Within GGA-PBE, Ir3Ag3Sb2 (space group P4mm) is found to have a density of states N(E) averaged over approximately EF ± 0.2 eV of 0.471 states/eV per atom. Within rev-vdW-DF2, TaWSe4 (space group P-6m2, #187) ((0001) biaxial strain, ε = +1.5%) is found to have a density of states N(E) averaged over approximately EF ± 0.2 eV of 0.438 states/eV per atom, a strain energy Es of 6.007 meV atom⁻¹ and a mean biaxial stress (tension positive) of 3.027 GPa. ZrTaNb2N4 (space group P3m1, #156) ((0001) biaxial strain, ε = +2.4%) was studied in LAK, where its density of states N(E) averaged over approximately EF ± 0.2 eV equals 0.270 states/eV per atom. WTaC2 (space group R-3m, #166) was studied in GGA-PBE, where its density of states N(E) averaged over approximately EF ± 0.2 eV equals 0.385 states/eV per atom and its Fermi velocity averaged over the Fermi surface equals 7.391 10⁵ m/s. A freestanding sheet of manganese thiogallate (biaxial in-plane strain ε = +2.25%) was studied in GGA-PBE, where its density of states N(E) averaged over approximately EF ± 0.2 eV equals 0.271 states/eV per atom, its electron spin polarization in an energy window around EF equals 18.02 %, its largest single-site spin moment (m_max) equals 3.923 Bohr magnetons, its strain energy Es equals 6.263 meV atom⁻¹ and its average in-plane stress (tensile positive) equals 2.772 N/m. Within optB88-vdW, NbP (space group P-6m2) is found to have a density of states N(E) averaged over approximately EF ± 0.2 eV of 0.311 states/eV per atom. Within revTPSS, CsTlH2 (space group R-3m) is found to have a density of states N(E) averaged over approximately EF ± 0.2 eV of 0.167 states/eV per atom and a Fermi velocity averaged over the Fermi surface of 6.060 10⁵ m/s. WReS4 (space group P-6m2) was studied in rev-vdW-DF2, where its density of states N(E) averaged over approximately EF ± 0.2 eV equals 0.547 states/eV per atom, its electron spin polarization in an energy window around EF equals 15.14 % and its largest single-site spin moment (m_max) equals 0.395 Bohr magnetons.